First-principles data

Q: What does ωB97M-V/C-PCM//B3LYP-D4 give for the Si–O bond cleavage of SiH(CH3)2–OSiH3 by HF together with H3O⁺ in aqueous solution (cluster model of a silylated oxide or low-k dielectric film) (direct mechanism with no adduct intermediate, 3 additional explicit waters, preformed etchant complex at 1 mol/L) (remark: this method missed its lab check)?
A: The Gibbs free energy of the reactant complex relative to the separated reactants at 25 °C is 34.9 kJ/mol, the ΔG(25 °C) for separated reactants → TS (Si–O cleavage with Si–F formation and 2 H transfers) is 90.8 kJ/mol and the product-complex free energy at 25 °C, referenced to the free reactants is 13.8 kJ/mol.

Task: estimate the HSE06 on r²SCAN+rVV10 geometries result for AlN in the flat-layer P6_3/mmc-type hexagonal structure (planarity imposed), with Zn on 8.33% and Hf on 8.33% of cation sites (εxx = εyy = 0% referred to the wurtzite phase's (0001) plane, one SQS realization, Al40Zn4Hf4N48) (remark: not checked against measurements).
Answer: ΔE relative to the wurtzite film 357.8 meV per formula unit

Task: estimate the DFT-r2SCAN result for an H atom (of a hydroxyl; nearest O at 0.978 and 1.99 Å; its O has Zn at 2.01 Å (which has 4 O), Zn at 2.07 Å (5 O), In at 2.48 Å (5 O)) at interstitial H (charge -1; as a hydroxyl; nearest metals Zn at 2.4 Å, Zn at 2.5 Å, Zn at 2.8 Å, Zn at 2.8 Å and Zn at 2.8 Å) in amorphous In-Zn oxide (In:Zn = 1:1) (remark: such values missed their lab check, which had only other elements; a learned potential made the glass; it may ionize in a larger cell; metals trap two of the electrons, and in HSE06 such forms are almost never as stable as charge +1).
Answer: ²H C_Q 0.258 MHz and quadrupolar asymmetry 0.01

Q: What does DD-r²SCAN give for Se on As's site in zinc-blende GaAs (space group F-43m) (in its lowest form at each charge)?
A: The relaxation volume ΔV_rel of the +1 charge state, Fermi energy at the valence band edge is 4.1 Å³, the Ω_rel for q = +1 with EF at the conduction-band minimum is 22.3 Å³, the change in formation energy per unit tensile biaxial strain in the (001) plane for charge state +1 with the Fermi level at the valence band maximum is -22 meV/% and the linear coefficient of E_f(ε) for uniaxial stress in the [110] direction, ε > 0 in tension, charge state +1, εF at the VBM is -11 meV/%.